DFT-LDA gives PbSi3C3Sn in Pm an average volume per atom of 15.0 Å³ per atom. GGA-PBEsol gives Br6Ge2Pb in C2/m, no. 12 (remark: doubtful: two programs disagree under PBEsol) an average volume per atom of 43.4 Å³ per atom. GGA-PBEsol gives Al5P4Sb in I-4, no. 82 (-4.5% biaxial strain in the (001) plane) an average volume per atom of 20.9 Å³ per atom. SevenNet-l3i5 (machine-learned potential) predicts that KORb in P4/nmm, no. 129 has an average volume per atom of 25.7 Å³ per atom. N12 predicts that Al2As2In3P3 in Imm2, no. 44 has an average volume per atom of 23.8 Å³ per atom. r²SCAN gives BeMgSe2 in P-4m2, no. 115 an average volume per atom of 21.5 Å³ per atom. r²SCAN+rVV10 predicts that SrCu2F6 in P-31m has an average volume per atom of 13.8 Å³ per atom. DFT-LDA predicts that Hg4SSeTe2 in P3m1, no. 156 has an average volume per atom of 29.7 Å³ per atom. r²SCAN gives Nb4Ta in R-3m, no. 166 an average volume per atom of 18.0 Å³ per atom. HISS gives Rb2PBr5 in I4mm an average volume per atom of 35.9 Å³ per atom. PET-OMAD-S (machine-learned potential) predicts that AsNbSb3Ta3 in Cm, no. 8 has an average volume per atom of 19.8 Å³ per atom. GGA-PBEsol predicts that CN2NbTa2 in Cm, no. 8 has an average volume per atom of 10.8 Å³ per atom.